At the DFT-r2SCAN level, Sc6Rh8Pb3 (P3m1) shows a formation energy from the elements of -0.83 eV per atom. According to r2SCAN+rVV10, SrTh2SiBiSb (P3m1) has a formation energy from the elements of -0.94 eV per atom. According to DFT-r2SCAN, KLaMgTeO6 (R3) has a formation energy from the elements of -2.40 eV per atom. At the DFT-r2SCAN level, CaBiZnVO6 (Pnma) shows a formation energy from the elements of -2.31 eV per atom. According to DFT-HSE06, Ga2TiS4 (P3m1) has a formation energy from the elements of -1.04 eV per atom. At the r2SCAN+rVV10 level, La32RuBi15Sb16 (Pm-3m) shows a formation energy from the elements of -1.35 eV per atom. At the DFT-r2SCAN level, FeB2 (P2_13) shows a formation energy from the elements of 0.18 eV per atom. At the r2SCAN+rVV10 level, KNaCdTe2 (Cmc2_1) shows a formation energy from the elements of -0.99 eV per atom. According to DFT-r2SCAN, Os3IrAlSi3 (R-3m) has a formation energy from the elements of -0.46 eV per atom. At the DFT-r2SCAN level, CaAgPO4 (Cmcm) shows a formation energy from the elements of -2.40 eV per atom. At the DFT-r2SCAN level, Mg2B3 (R-3m) shows a formation energy from the elements of -0.16 eV per atom. At the DFT-r2SCAN level, SrMg2As2 (P6_3/mmc) shows a formation energy from the elements of -1.12 eV per atom. According to DFT-r2SCAN, Lu3Sc2N4 (R-3m) (non-spin-polarized) has a formation energy from the elements of -1.85 eV per atom. At the r2SCAN+rVV10 level, Cs2Al4Sb3Te2I (P-4m2) shows a formation energy from the elements of -0.73 eV per atom. At the DFT-r2SCAN level, La7Nb16N32 (Pm) shows a formation energy from the elements of -1.33 eV per atom. At the DFT-r2SCAN level, Sr3GdSn12O15N (P3) shows a formation energy from the elements of -1.74 eV per atom.